Q: What does DFT-r2SCAN give for copper dissolved at low concentration in SRO (SrRuO3) (R-3c, rhombohedral) (remark: it replaces Ru; with a chemical potential of -1.2 eV for the replaced atom)?
A: The dissolution energy from the elemental solute is -0.57 eV.